Computed values

Rh9TaPu2 (P-3m1, #164)
functional: PET-OMat-S (machine-learned potential)
V/N: 15.7 Å³ per atom

Ga5N2As2Sb (R3m, #160), germanium at the arsenic position (site 1 of 2), substitution level 1/8
functional: hybrid DFT (HSE06)
remark: doubtful
total spin moment per cell: 0.000 μ_B
maximum spin magnetic moment on a single atom: 0.000 μ_B